Relaxed structures from a DFT study of the aqueous oxidation of the Si-Si bond of Si(OSiH3)(SiH3)(OH)-SiH3 (a cluster model of silicon with oxygen) by peracetic acid; 3 further explicit waters

They can include metastable forms and fragments. Learned potentials proposed many of the starting structures.

An intermediate (2 C, 20 H, 8 O and 4 Si atoms, singlet), relaxed in B3LYP-D4 in a continuum of water:
34
pbc="F F F"
O -0.675 -1.691 -0.309
Si 0.705 -1.021 0.461
Si 2.458 -0.351 -0.969
O 1.365 -2.628 0.719
Si 2.64 -3.402 1.373
Si 0.683 -0.428 2.766
O -0.116 0.659 0.353
O -0.365 1.043 -1.037
C -0.321 2.361 -1.268
C 0.114 3.279 -0.177
O -0.663 2.703 -2.395
O -2.758 1.065 0.922
O -2.867 -0.622 -1.02
O -2.494 0.681 -3.222
H -0.62 -2.654 -0.405
H 2.288 -0.923 -2.338
H 3.758 -0.884 -0.464
H 2.633 1.119 -1.131
H 3.549 -3.914 0.312
H 3.429 -2.503 2.26
H 2.173 -4.559 2.181
H 1.877 0.402 3.098
H -0.511 0.346 3.209
H 0.759 -1.644 3.627
H -3.297 1.104 -3.566
H 0.169 4.301 -0.567
H -0.609 3.229 0.651
H 1.087 2.958 0.22
H -1.775 0.963 0.945
H -3.076 0.721 1.772
H -2.974 0.061 -0.266
H -1.972 -1.087 -0.789
H -2.734 -0.098 -1.89
H -1.859 1.414 -3.057
